We ran DFT (r2SCAN) on orthorhombic Sr₅In (space group Cmcm, No. 63) and found that its modulus of rigidity is 10 GPa and its Young's modulus (Y) is 24 GPa.

We ran r2SCAN+rVV10 on the (010) facet of orthorhombic TiGeSe₃ (space group Fddd, No. 70) and found that its surface formation energy is 0.34 J/m².

When the (10-13) surface of Sr2CoTaO6 (space group P63/mmc) (no spin) is calculated with DFT (r2SCAN) (remark: may be polar), the surface formation energy is 1.66 J/m².

We ran DFT (r2SCAN) on tetragonal BaMg₂Al₂N₄ (space group P4/m, No. 83) and found that its crystal density is 4.25 g/cc and its E_coh is 4.74 eV atom⁻¹.

When orthorhombic Y₂S₃ (space group Fddd, No. 70) is calculated with r2SCAN+rVV10, the magnetic moment per atom is 0.00 μB per atom.

When hexagonal NaLiGe₂N₂ (space group P6₃/mmc, No. 194) is calculated with r2SCAN+rVV10, the modulus of rigidity is 45 GPa and the Young's modulus (Y) is 115 GPa.

When rhombohedral Ta₈Pt₂C₇ (space group R3̄m, No. 166) is calculated with DFT (r2SCAN), the computed bandgap is 0.00 eV.

We ran DFT (r2SCAN) on monoclinic WRe (space group P2₁/m, No. 11) and found that its crystal density is 20.03 g/cc, its decomposition energy (negative if stable) is 46 meV atom⁻¹, its E_coh is 7.72 eV atom⁻¹ and its DOS at EF is 0.56 per eV per atom.

When the (116) facet of tetragonal FeOsAl₄ (space group I4₁/amd, No. 141) (non-spin-polarized) is calculated with DFT (r2SCAN), the surface formation energy is 2.21 J/m².

When rhombohedral MgZn₂AlN₃ (space group R3m, No. 160) is calculated with DFT (r2SCAN), the crystal density is 4.66 g/cc, the decomposition energy (negative if stable) is 54 meV atom⁻¹ and the E_coh is 3.90 eV atom⁻¹.

We ran DFT (r2SCAN) on MgRu (space group P4/nmm) and found that its bulk modulus K is 90 GPa.

When triclinic Sr₁₅Co₂Sc₂Ti₆O₃₅ (space group P1̄, No. 2) is calculated with DFT (r2SCAN), the mean atomic volume is 12.9 Å³ per atom.

When monoclinic Pd₂AlGe (space group P2₁, No. 4) is calculated with DFT (r2SCAN), the mean atomic volume is 14.9 Å³ per atom.

When orthorhombic LaIrIn (space group Pnma, No. 62) is calculated with DFT (r2SCAN), the modulus of rigidity is 25 GPa and the Young's modulus (Y) is 70 GPa.

We ran r2SCAN+rVV10 on hexagonal MgPt₃TlSb (space group P6₃/mmc, No. 194) and found that its modulus of rigidity is 50 GPa and its Young's modulus (Y) is 134 GPa.

When trigonal La₂O₂(CN₂) (space group P3̄m1, No. 164) is calculated with r2SCAN+rVV10, the crystal density is 5.04 g/cc, the decomposition energy (negative if stable) is -50 meV atom⁻¹ and the E_coh is 6.85 eV atom⁻¹.

When monoclinic Pr₄Ru₃Rh₁₂Hg₉B₈ (space group C2/m, No. 12) is calculated with DFT (r2SCAN), the area-averaged γ of the equilibrium crystal shape (ECS) is 0.86 J/m², the fractional area of the dominant set of symmetry-equivalent faces on the Wulff polyhedron is 56 %, the Wulff shape flatness is 2.57, the elongation of the Wulff shape is 1.02, the sphericity (Wulff construction) is 0.77 and the formation energy at a particle size of 5 nm is -0.346 eV atom⁻¹.

When the (131) facet of orthorhombic Ta₂NbCo₃Si₃ (space group Amm2, No. 38) is calculated with DFT (r2SCAN), the surface formation energy is 2.36 J/m².

When the (011) facet of monoclinic Gd₈AgGa₇O₂₄ (space group P2₁/c, No. 14) is calculated with DFT (r2SCAN), the surface formation energy is 1.36 J/m².

When LiPb3SiSe4Cl3 (space group P63) is calculated with hybrid DFT (HSE06), the formation energy per atom is -0.97 eV atom⁻¹.

When rhombohedral Ca₂₁HgSn₆Te₂₈ (space group R3̄, No. 148) is calculated with DFT (r2SCAN), the mean atomic volume is 32.5 Å³ per atom.

When the (102) facet of sarcopside-type Ni₃(PO₄)₂ is calculated with r2SCAN+U, the surface formation energy is 0.70 J/m².

We ran r2SCAN+rVV10 on monoclinic ZnP₆ON₁₀ (space group C2/m, No. 12) and found that its modulus of rigidity is 106 GPa and its Young's modulus (Y) is 265 GPa.

We ran DFT (r2SCAN) on the (0001) facet of rhombohedral LiZr₂O₂ (space group R3̄m, No. 166) and found that its work function is 1.33 eV.